hydroxylated monoclinic ZrO2(-111) surface (4.5 bridging OH/nm²), surface Zr atom (bonded to 6 O and H; 1.6 Å below the adsorbate-free surface's top heavy atom; one of 2 alike) beside intact adsorbed SiH4, areal coverage of 0.75 per square nanometer by r²SCAN ΔSCF on r²SCAN+rVV10 geometries (remark: its lab check passed, but had no case like this; its calibration, in a metal, may not carry over; a bond of the surface opens; less sure for a transition metal in a compound) -> core-level Zr 3d5/2 binding energy (from the vacuum level of the adsorbate-free surface, calibrated to one measured line) 186.05 eV